Crystal	Space group	System	Method	Result
Sn₂PdIrLa	No. 11	Ir-193 Mossbauer data	DFT-r2SCAN	isomer shift at Ir nuclei with respect to a metallic Ir absorber 0.16 mm/s
Zn₆Cu₅Ti	No. 71	-	DFT-r2SCAN	Ti 3d PDOS at E_F (states/eV/Ti atom) 1.42; Cu 3d PDOS at E_F (states/eV/Cu atom) 0.074; Zn 3d PDOS at E_F (states/eV/Zn atom) 0.008
BiAuPd₂	No. 225	-	DFT-r2SCAN	average Bader volume of Pd 16.9 Å3; average Bader volume of Au 19.4 Å3; average Bader volume of Bi 19.7 Å3
ilmenite-type VCuO₃	No. 148	-	DFT-r2SCAN	bulk modulus B_0 168 GPa